formula, case, functional, remark, out-of-plane IR intensity per cell [km/mol]
α-cristobalite SiO₂(101) slab bearing 4.9 single silanols (≡Si-OH) per square nanometer of surface, "band of the Si-O stretch of OH bonded to Si (mixed with the bend of OH bonded to Si; motion of the slab's own bonds; the lower in wavenumber of 2 such; one mode per cell) at the reacting site before the step O-MoCl4* + SiH4 → O-MoHCl3* + SiH3Cl (earlier: MoCl5 binds at O-H and loses Cl as HCl), cell area 1.6 nm²", r2SCAN+rVV10, not checked against measurements, 18